DFT results

* K2MgSn (Cmcm, orthorhombic): GLLB-SC computed excess of the least direct gap over the band gap in GLLB-SC 0.25 eV
* LiHfIrSn (F-43m, cubic): GLLB-SC computed excess of the least direct gap over the band gap in GLLB-SC 0.63 eV
* kyawthuite (BiSbO4) (C2/c): GLLB-SC computed excess of the least direct gap over the band gap in GLLB-SC 0.16 eV
* GaSiSe (R-3m): GLLB-SC computed excess of the least direct gap over the band gap in GLLB-SC 0.00 eV
* KPbF3 (R3c): GLLB-SC computed excess of the least direct gap over the band gap in GLLB-SC 0.38 eV